Computed values

hydroxylated α-Al2O3(0001), with 15.3 bridging OH per nm², Cl atom (in Cl5Ga2; bonded to Ga; accepting an H bond from O; Cl-Ga 2.20 Å; one of 2 alike) of the adsorbed product of the step O-H* + Ga2Cl6 → O-Ga2Cl5* + HCl, coverage 0.73 per nm²; PBEsol ΔSCF on r²SCAN+rVV10 geometries (remark: its lab check passed, but had no case like this; the product may have lower forms); Cl 2p3/2 core ionization energy (relative to the vacuum level of the surface with no adsorbate, calibrated using one experimental peak) 202.39 eV
Si(100)-(2×1) with every dimer capped by one OH and one H, the OH groups aligned on one side of the row, Cl atom (bonded to Al; one of 2 alike) of intact adsorbed AlMeCl2, adsorbed at an areal density of 0.85/nm²; HSE06 ΔSCF on r²SCAN+rVV10 geometries (remark: its lab check passed, but had no case like this; the surface is metastable, as it has a lower form); Cl 2p3/2 core ionization energy (relative to the vacuum level of the surface with no adsorbate, calibrated using one experimental peak) 203.26 eV
clean (-111) face of HfO2 in the monoclinic phase, Cl atom (in Cl3Si; bonded to Si) of the adsorbed product of the step SiCl3* → SiCl2* + Cl* (earlier: Si2Cl6 dissociates at its bond to SiCl3; SiCl3 = trichlorosilyl), adsorbed at an areal density of 0.76/nm²; HSE06 ΔSCF on r²SCAN+rVV10 geometries (remark: its lab check passed, but had no case like this; the product may have lower forms); Cl 2p3/2 core ionization energy (relative to the vacuum level of the surface with no adsorbate, calibrated using one experimental peak) 204.29 eV
clean GaN(10-10) surface, Cl atom (bonded to Ga of the surface) of reacted HCl (split into Cl (on Ga) and H (on N)), adsorbed at an areal density of 1.01/nm²; r²SCAN ΔSCF on r²SCAN+rVV10 geometries (remark: its lab check passed, but had no case like this; other products may be lower); Cl 2p3/2 core ionization energy (relative to the vacuum level of the surface with no adsorbate, calibrated using one experimental peak) 203.35 eV
clean In0.5Ga0.5As(110) surface, Cl atom (bonded to As and In of the surface) of reacted ClF3 (split into Cl (on As and In), F (on Ga), F (on In) and F (on Ga and In)), adsorbed at an areal density of 0.69/nm²; PBEsol ΔSCF on r²SCAN+rVV10 geometries (remark: its lab check passed, but had no case like this; the alloy is an ordered stand-in; other products may be lower); Cl 2p3/2 core ionization energy (relative to the vacuum level of the surface with no adsorbate, calibrated using one experimental peak) 203.70 eV
clean rutile TiO2(110) surface, Cl atom (bonded to Ti of the surface) of reacted SiMe3Cl (split into C3H9Si (on O) and Cl (on Ti)), adsorbed at an areal density of 0.87/nm²; PBEsol ΔSCF on r²SCAN+rVV10 geometries (remark: its lab check passed, but had no case like this; other products may be lower); Cl 2p3/2 core ionization energy (relative to the vacuum level of the surface with no adsorbate, calibrated using one experimental peak) 203.90 eV
hydroxylated m-ZrO2(-111) at a bridging OH coverage of 4.5 nm⁻², Cl atom (bonded to Si, and to Zr of the surface; one of 2 alike) of intact adsorbed SiCl4, adsorbed at an areal density of 0.75/nm²; r²SCAN ΔSCF on r²SCAN+rVV10 geometries (remark: its lab check passed, but had no case like this; partly dissociated, with a bond stretched by over 18%; a bond of the surface opens); Cl 2p3/2 core ionization energy (relative to the vacuum level of the surface with no adsorbate, calibrated using one experimental peak) 203.27 eV
bare Pt(111), Cl atom (in Cl4Ta; bonded to Ta; one of 2 alike) of the adsorbed product of the step TaCl5 → TaCl4* + Cl*, coverage 0.94 per nm²; RPBE ΔSCF on r²SCAN+rVV10 geometries (remark: its lab check passed, but had no case like this; the program warned about the relaxation's electronic state; the product may have lower forms); BE(Cl 2p3/2) relative to the Fermi edge with single-line experimental calibration 198.05 eV